With r2SCAN, we obtain for the (001) surface of MgNi8In3N2 in P2/m (remark: on (001), C next to Ni, O to In, Mg and Ni) a CO₂ dissociated-state energy with the fragments next to each other (r2SCAN meta-GGA) of -1.14 eV.